At the r²SCAN level, La3As2Te [P-3m1] shows a volume per atom of 31.2 Å³/atom.